DFT results

[TASK] missing O atom with 2 H atoms added, near the boundary of amorphous Al2O3 on amorphous InGaZnO4, 0.2 Å from interface 1 on the amorphous InGaZnO4 side (remark: one site in one model; shallow levels aren't counted; the passivant doesn't stay bonded at the defect; its depth differs with its charge): stable charge with the Fermi level at the VBM of amorphous InGaZnO4 = 4 e, stable charge with the Fermi level at the CBM of amorphous InGaZnO4 = 2 e
[r2SCAN] N on O's site near the interface of amorphous SiO2 on amorphous InGaZnO4 (model 2), 1.5 Å from interface 1 on the amorphous InGaZnO4 side (remark: one site in one model; shallow levels aren't counted): stable charge with the Fermi level at the VBM of amorphous InGaZnO4 = 3 e, stable charge with the Fermi level at the CBM of amorphous InGaZnO4 = 0.00 e